DFT results

Free holes in Ge7Si25 (space group P1, No. 1) was studied in HSE06+SOC, where its thermoelectric power (TEP) at 600 K with doping of 1e+18 per cubic centimetre equals 586 μV K⁻¹, its thermoelectric power (TEP) at 600 K with doping of 1e+19 per cubic centimetre equals 390 μV K⁻¹, its thermoelectric power (TEP) at 600 K with doping of 1e+20 per cubic centimetre equals 204 μV K⁻¹ and its thermoelectric power (TEP) at 600 K with doping of 1e+21 per cubic centimetre equals 61 μV K⁻¹.